Task: estimate the MACE-MPA-0 (machine-learned potential) result for trigonal Co$_2$Al$_2$Si (space group No. 164) (uniaxial [0001] strain of -1%).
Answer: mean atomic volume 12.9 Å³ per atom

Q: What does r²SCAN give for rhombohedral InAl$_4$P$_4$As (space group No. 160) (uniaxial [1$\bar{1}$00] strain of -1%)?
A: The lowest optical phonon frequency at Γ (imaginary shown as negative) is 51.24 cm⁻¹, the mean high-frequency relative permittivity is 7.861 and the n$_∞$ (orientational average) is 2.804.

Task: estimate the GGA-PBEsol result for rhombohedral SrIrGe$_2$ (space group No. 166) (under biaxial strain of +2.25% in the (0001) plane).
Answer: lowest optical phonon frequency at Γ (imaginary shown as negative) 77.69 cm⁻¹

Q: What does SevenNet-l3i5 (machine-learned potential) give for triclinic Cs$_2$ScInI$_4$Br$_2$ (space group No. 2) (remark: without LO-TO splitting)?
A: The highest optical phonon frequency at Γ is 194 cm⁻¹.

Task: estimate the PET-OMat-S (machine-learned potential) result for rhombohedral ZnSc$_4$As$_4$S (space group No. 160).
Answer: mean atomic volume 27.1 Å³ per atom

Task: estimate the AM05 result for La2AuCu (space group Pm).
Answer: electronic density of states near the Fermi level (within about 0.2 eV) 0.875 states/eV per atom, mean Fermi velocity ⟨v$_F$⟩ 2.870 10⁵ m/s, unscreened plasma energy averaged over polarisation directions 3.214 eV and product of resistivity and electron mean free path, averaged over directions 17.91 10⁻¹⁶ Ω m²

Q: What does LDA give for GeC2O4 (space group C2/c)?
A: The K$_0$ is 17 GPa.

Task: estimate the r²SCAN result for orthorhombic HgP$_2$ (space group No. 33).
Answer: mean atomic volume 23.1 Å³ per atom